Calculations on a (110) film of Zr2MnRh (about 11 Å thick, with Ni for the outermost Mn) with HSE06 yield a work function of 3.98 eV. Calculations on a sheet of TaSn2S6 in C2/m (1 layer) with HSE06+D3(BJ) yield a theoretical band gap of 0.00 eV. Calculations on a sheet of Pt3TeS4Se in R3 (1 layer) with r²SCAN+D3(BJ) (remark: doubtful) yield an ionisation energy of 5.68 eV. Calculations on Ga substituting for Cu in AuCu2Zn in Pmmm (1 in 16) with r2SCAN yield a lattice parameter a of 2.827 Å, a unit cell dimension b of 3.457 Å, a c-axis length of 5.593 Å, an avg. dopant–NN distance (12 neighbors) of 2.720 Å and a per-atom volume change ΔV/V0 of 0.766 %. With PET-MAD-S 1.6 (machine-learned potential), we obtain for the (11-20) surface of Al5As3Sb2 in R3m (8.3 Å film) a surface formation energy of 0.69 J/m2. With HSE06, we obtain for the (110) facet of Li2 O1 in Fm3̄m (8.1 Å film) an ionisation energy of 5.84 eV. Calculations on Pb2SnBr6 in C2/m with r²SCAN-L yield a theoretical band gap of 2.21 eV. Calculations on Ga substituting for B in Sc2CrIr5B2 in P4/mbm (1 in 8) with AM05 yield a density of states within about 0.4 eV of the Fermi energy of 0.534 states/eV per atom, a spin polarization near the Fermi level of 55.91 %, a net spin magnetization integrated over the cell of 9.951 μB and a highest spin magnetic moment among all atomic sites of 2.440 μB. Calculations on the (11-20) surface of Ir2InO6 in P-31m (7.7 Å film) with HISS (remark: doubtful: the cells may differ in a second way, such as a distortion that only some of them made, so their differences needn't come from the stated change) yield a highest spin magnetic moment among all atomic sites of 0.819 μB. Calculations on Ga1 Na1 Te2 in C2/m with r2SCAN yield a density of states within about 0.4 eV of the Fermi energy of 0.312 states/eV per atom. Calculations on a neutral Ge vacancy (V(Ge)) (site 2 of 4) in Ge4 Si1 Sn7 in P3m1 (36-atom cell) with HSE06 yield a density of states within about 0.4 eV of the Fermi energy of 0.184 states/eV per atom. With vdW-DF2, we obtain for As1 La2 Te1 in P4/mmm (remark: doubtful: it includes the strain energy of another functional's geometry) a formation energy from the elements of -1.54 eV per atom. With HISS, we obtain for Co1 Fe1 Si2 Sr1 in I4̄m2 a theoretical band gap of 0.00 eV. With PBEsol, we obtain for the (110) facet of Hf1 Pd2 Zr3 in P4mm (7.0 Å film) a work function of 3.85 eV. With PET-OMat-S (machine-learned potential), we obtain for As1 In2 Mg4 N8 P1 in Pm an average volume per atom of 12.7 Å³/atom. Calculations on a neutral Ar interstitial in NbSeO5 in P1 (28-atom cell, from the pure elements) with HSE06 (remark: doubtful: it includes the strain energy of another functional's geometry) yield a formation energy of 2.06 eV. Calculations on Nb1 Ta2 W3 in Cmmm with r²SCAN+SOC yield a density of states within about 0.4 eV of the Fermi energy of 0.731 states/eV per atom. Calculations on Cd at the Li position (Cd(Li)) in layered LiRhO₂ (1 in 13) with WC (remark: doubtful: the moment doesn't fit the electron count, so bands are partly filled on this k-mesh) yield a net spin magnetization integrated over the cell of 0.725 μB and a highest spin magnetic moment among all atomic sites of 0.064 μB. Calculations on neutral antisite Ga on the Fe sublattice (Ga(Fe)) in Fe1 Ga1 Pt2 in I4/mmm (32-atom cell) with PBEsol+DMFT yield a maximum long-time d-shell magnetic moment in the paramagnetic phase of 2.706 μB and a max. instantaneous d moment of 2.858 μB. With HSE06, we obtain for neutral antisite Bi on the Sn sublattice (Bi(Sn)) in Bi1 Fe2 O6 Sn1 in R3 (40-atom cell) (remark: not the ground state) a density of states within about 0.4 eV of the Fermi energy of 0.017 states/eV per atom, a net spin magnetization integrated over the cell of 37 μB and a highest spin magnetic moment among all atomic sites of 4.141 μB. Calculations on a freestanding sheet of Hf2 S3 Se3 V1 in Cm (1 layer) with HSE12s yield a theoretical band gap of 0.00 eV. Calculations on La at the Ba position (La(Ba)) in Ag3 Al4 Ba2 Ga1 in C222 (1 in 6) with r2SCAN yield a ΔE_sub of -0.80 eV. With BLYP, we obtain for a (100) thin film of Fe10 Si1 (about 10 Å thick, with Ru for the outermost Fe) a work function of 4.02 eV. Calculations on neutral O at an interstitial site (Oᵢ) in Au8 Ba1 Ni4 in I4/mmm (26-atom cell, from the pure elements) with PBEsol (remark: doubtful: it relaxed to a cell whose proportions differ from the given one's by over 8%) yield a formation energy of -0.02 eV.